formula, space group, system, method, remark, result
LiCaYMg3N4, P1, -, r2SCAN+rVV10, -, magnetic moment 0.0 μB/atom
orthorhombic Pd29Tl7, "Pmm2, no. 25", -, r2SCAN, -, bulk modulus 154 GPa
defect chalcopyrite HgAl2Te4, -, -, r2SCAN+rVV10, -, volume 32 Å³/atom
SmIrSe3, Pnma, -, r2SCAN, 4f moments left out, magnetic moment 0.0 μB/atom
tetragonal La5ON4, "I4/m, no. 87", -, r2SCAN+rVV10, -, magnetic moment 0.0 μB/atom
triclinic Be8Ge8BiP15, "P1, no. 1", (110) surface, r2SCAN, may be polar, surface energy 1.1 J/m2
cubic Ba16OSe15, "Im-3m, no. 229", -, HSE06, -, volume 36 Å³/atom
tetragonal Ga3F8, "I4/mmm, no. 139", -, r2SCAN, -, formation energy -2.8 eV/atom